Computed values

formula; system; functional; remark; result
clean (111) surface of copper; Cl atom (bonded to Hf) of intact adsorbed HfCp2Cl2, 1.14 nm⁻² coverage; r2SCAN ΔSCF on r2SCAN+rVV10 geometries; not checked against measurements; initial-state part of the Cl 2p3/2 shift (relative to Cl bonded to Hf in gaseous HfCp2Cl2, after adding the adsorbate-free surface's work function) 1.01 eV
bare RuAl(110); Cl atom (bonded to W) of intact adsorbed WCl5, coverage 1.00 per nm²; r2SCAN ΔSCF on r2SCAN+rVV10 geometries; "not checked against measurements; at best metastable, as a reacted form is lower"; initial-state contribution to the Cl 2p3/2 core-level shift relative to Cl bonded to H in gas-phase HCl, with the work function of the adsorbate-free surface added -1.36 eV
clean (111) surface of iridium; Cl atom (bonded to Ta) of intact adsorbed TaCl5, 0.98 nm⁻² coverage; r2SCAN ΔSCF on r2SCAN+rVV10 geometries; not checked against measurements; initial-state part of the Cl 2p3/2 shift (relative to Cl bonded to Ta in gaseous TaCl5, 2.27 Å from its heavy neighbour, after adding the adsorbate-free surface's work function) -0.79 eV
clean (110) surface of tungsten; Cl atom (bonded to Mo) of intact adsorbed MoCl5, 0.88 nm⁻² coverage; r2SCAN ΔSCF on r2SCAN+rVV10 geometries; "not checked against measurements; may be in another magnetic state; at best metastable, as a reacted form is lower"; initial-state contribution to the Cl 2p3/2 core-level shift relative to Cl bonded to H in gas-phase HCl, with the work function of the adsorbate-free surface added -1.75 eV
clean TiN(100); Cl atom (bonded to Si) of intact adsorbed Si2Cl6, 0.86 nm⁻² coverage; r2SCAN ΔSCF on r2SCAN+rVV10 geometries; "not checked against measurements; partly dissociated, with a bond stretched by over 18%"; initial-state contribution to the Cl 2p3/2 core-level shift relative to Cl bonded to Si in gas-phase Si2Cl6, with the work function of the adsorbate-free surface added -2.36 eV